Calculated properties

| Formula | System | Method | Remark | d_min(Ru–Si), adsorbate Ru to surface Si [Å] | Nearest-neighbor distance from adsorbate Ru to surface Ru [Å] | d_min(O–Si), adsorbate O to surface Si [Å] | d_min(O–Ru), adsorbate O to surface Ru [Å] | max. Ru-O bond length (adsorbate) [Å] |
|---|---|---|---|---|---|---|---|---|
| RuO4 adsorbed on Ru/Si-terminated CsCl-type RuSi(110) precovered with 12.3 O per nm² | 0.97 nm² cell | rev-vdW-DF2 | the surface itself rearranges; the layer rearranges into a higher form than its reference, and a lower one may exist; an adsorbed state may be short-lived; the layer has a lower arrangement that the search missed; the search may have missed a lower arrangement of the layer; may include a further rebuilding of the surface | 2.50 | 2.84 | 1.63 | 2.09 | 2.37 |